Computed values

When a neutral Ni-on-Ge antisite in Ni5Ge2 (Cccm) (28-atom cell, Ni-rich) is calculated with LDA (remark: doubtful: it includes the strain energy of another functional's geometry), the formation energy E_f is 0.63 eV.